Calculated properties

Formula & Symmetry & Method & Permittivity at 633 nm (ε1) & Permittivity at 633 nm (ε2) \\
\hline
UOs2 & No. 227 & DFT (r2SCAN) & -6.8 & 30 \\
AcCu2Al & No. 166 & DFT (r2SCAN) & -14 & 16 \\
CaLaTe2 & No. 123 & r²SCAN+rVV10 & 2.2 & 1.9 \\
SrMg4Au2 & No. 136 & DFT (r2SCAN) & -19 & 16 \\
Rh8Pt2Al & C2/m & DFT (r2SCAN) & -31 & 30 \\
LaRhAuGe2 & P4/nmm & DFT (r2SCAN) & -2.1 & 13 \\
Ca2ZnIn3 & No. 25 & DFT (r2SCAN) & -12 & 25 \\
NiAuIn2 & No. 164 & DFT (r2SCAN) & -7.2 & 16 \\